DFT results

| compound | space group | case | method | remark | result |
|---|---|---|---|---|---|
| Al(CH₃CH(CH₂)CH₃)2Cl(ads) on RuAl(100) (Al termination) | - | - | detailed balance with unit sticking on r2SCAN+rVV10//rev-vdW-DF2 | the same calculation in rev-vdW-DF2 missed its lab check on binding energies | base-10 logarithm of the desorption rate constant in s⁻¹ at 200 °C -3.6; base-10 logarithm of the desorption rate constant in s⁻¹ at 300 °C 0.4; base-10 logarithm of the desorption rate constant in s⁻¹ at 400 °C 3.1 |
| Pt5Al3 | Pbam | - | rev-vdW-DF2 | - | top of the phonon spectrum, neglecting LO/TO splitting 356 cm-1; zero-point vibrational energy 0.030 eV per atom; vibrational contribution to the molar entropy at 298 K, per mole of formula units 290.2 J/(mol K) |
| gaseous HfMe(NMe2)2⁻ | - | singlet, anion of: bis(dimethylamido)(methyl)hafnium | ωB97X-D3(BJ) | - | hafnium–carbon distance (centre to ligand) 2.256 Å; hafnium–nitrogen distance (centre to ligand) 2.068 Å; θ_min(C–Hf–N) 113 deg; widest angle at hafnium between Hf–C and Hf–N bonds 130 deg; N-Hf-N bond angle 112 deg |
| oxygen interstitial defect in a-In-Ga-O, In/Ga = 1/5 | - | at a site where it rests at charge 0 as a peroxide ion, with O bonded to Ga at 1.88 Å, Ga at 1.96 Å, and O bonded to Ga at 1.87 Å, Fermi level at the conduction band minimum, against ½O2 | HSE06 (relaxed in HSE06) | a learned potential made the glass; not checked against measurements, and a related check on crystals missed; one site in one model | E_form, charge state 0 1.19 eV; E_form, charge state -1 0.38 eV; E_form, charge state -2 -1.22 eV |
| diamond cubic Si | Fd-3m | Se on Si's site, in its lowest form at each charge | DD-r2SCAN | - | relaxation volume of the defect with charge +2, electron chemical potential at the VBM 5.6 Å3; V_rel (q = +2, E_F = CBM) 0.2 Å3; linear strain dependence of the formation energy under in-plane biaxial tension on (001), defect charge +2, Fermi level pinned at the valence band edge -44 meV/%; strain derivative of the defect formation energy under uniaxial tension along [110], charge state +2, Fermi level at the VBM -21 meV/% |
| monoclinic InGaZnO₄ | P2/m | (V_In–Ga_Zn) defect complex, Ga and Zn ordered in rows, charge -2, on the In site with 6 O at 2.15 to 2.21 Å, atom: O with 1 Ga at 1.82 Å and 2 In at 2.11 Å, 1.8 Å from the defect | r²SCAN | - | ground-state Bader charge of O -1.28 e; defect-induced change in the Bader charge on oxygen 0.00 e |
| In-Ga-Zn oxide (amorphous, 2:2:1 metal atomic ratio) | - | O atom (bonded to 1 In, 1 Ga and 2 Zn at 1.86 to 2.16 Å), defect-free, quenched sample 8 | r²SCAN | such values missed their lab check; a learned potential made the glass | nuclear quadrupole coupling constant C_Q of ¹⁷O 2.77 MHz; quadrupolar asymmetry 0.76 |
| β-Si₃N₄(0001) surface with 6.0 NH₂/nm² and 6.0 NH/nm² | - | reaction N-Hf(C5H5)(NMe2)2* + N2H4 → N-Hf(C5H5)(NMe2)(NHNH2)* + HNMe2 (co-reactant's ligand exchange; following N-H* + HfCp(NMe2)3 → N-Hf(C5H5)(NMe2)2* + HNMe2; the grafted Hf is bonded to one NH of the surface), 1.50 nm² cell | rev-vdW-DF2//r2SCAN+rVV10 | not checked against measurements | adsorption energy before reaction (negative if bound) -0.46 eV; reaction energy from separated reactants to separated products -0.11 eV; ΔE_rxn from the separated reactants to the separated products, at the most favourable site found -0.39 eV; energy of reaction from isolated reactants to adsorbed products, before any product desorbs 0.03 eV; energy of desorption of the gaseous product -0.14 eV |
| InAs (F-43m) with 6.25% of the In atoms replaced by Y (1.1×10²¹ cm⁻³) | - | periodic array of neutral dopants, at the undoped r2SCAN+rVV10 lattice, no spin-orbit coupling | r²SCAN | not checked against measurements | centroid of the Y d resonance in the conduction band with respect to the VBM 2.29 eV; bottom of the Y d level in the conduction band, measured from the valence band maximum 2.01 eV; E_max(Y d level in CB) − E_v 2.55 eV; filling factor of the Y d level inside the conduction band (CB) 0.0 %; Y weight (Y d level in CB) 35 % |
| Br in place of one Si atom 2.7 Å below the Si-terminated hexagonal MoSi2(10-11) surface | - | - | r2SCAN+rVV10 on rescaled rev-vdW-DF2 geometries | the same calculation in rev-vdW-DF2 missed its lab check on pure metals; metastable, as a structure with a displaced host atom lies lower | E_f(Br_Si) vs. HBr(g) − 0.5 H₂(g) and solid Si 3.91 eV; energy change on moving the impurity to this site from an equivalent site 4.5 Å below the surface -0.66 eV |
| an In dangling bond (backed by two P and one O) with added H near the interface of Al2O3 on In-terminated InP(001) | - | 0.4 Å into the InP from interface 1, the upper cation-terminated (001) face of InP against Al2O3 | HISS | one site in one model; shallow levels aren't counted; a lower structure may be missing | sole stable charge state within the InP band gap 0.00 e |
| (2×1)-reconstructed Si₀.₅Ge₀.₅(100) surface with every dimer atom capped by a single H, after adsorbing 1.6 × 10¹⁴ O atoms/cm² | - | removal of one surface atom as SiO(g), 1.23 nm² cell | rev-vdW-DF2//r2SCAN+rVV10 | not checked against measurements; a rebuilt layer, which a real surface needn't reach; an upper bound; one random arrangement of the alloy | removal energy at the easiest site found, with any ligands taken from the surface 3.83 eV |